Simulation summary

With optB86b-vdW, we obtain for a parallel bilayer of CdI2-type ZnBr2 on GaSe midway between AbbA BcA and AbbA CaB stacking (sites lettered from the bottom, anions in capitals, strained to a common lattice) (remark: not checked against measurements; sensitive to the choice of valence shells) a ΔE_stack (reference: AbbA BcA) of 13.12 meV per unit cell and a vertical distance between the nearest atomic planes of adjacent layers of 3.363 Å.